r2SCAN+SOC run on CuMgCr4Se8 (F-43m) finished: orbital moment μ_L of Cu for spins parallel to the a axis = 0.007 Bohr magnetons, orbital moment μ_L of Cr for spins parallel to the a axis = -0.008 Bohr magnetons
r2SCAN+rVV10 run on triclinic C₁₃H₁₀Cl₂N₂PdS (P1̄, #2) finished: electron DOS effective mass = 13 m_0, effective density of states in the conduction band at 300 K = 1.2e+21 cm^-3, energy distance from the lowest conduction band to the next = 0.17 eV, m_h = 8.4 m_0, m_dh* = 11 m_0, effective density of states in the valence band at 300 K = 8.6e+20 cm^-3
r2SCAN+rVV10 run on Ba5ScSe6 (C2/m) finished: bare plasma frequency ω_pl = 2.03 eV, Fermi-surface rms average of v_F = 4.41 ×10⁵ m/s, λ × ρ_0 = 54.0 ×10⁻¹⁶ Ω m², lowest plasma frequency ω_p = 1.79 eV, maximum plasma frequency = 2.40 eV, product of bulk resistivity and mean free path (ρ_0λ) along the optimal axis = 40.1 ×10⁻¹⁶ Ω m²
DFT-r2SCAN run on tetragonal KSrF₄ (I4₁/amd, #141) finished: on-site magnetic moment m_F = 0.26 Bohr magnetons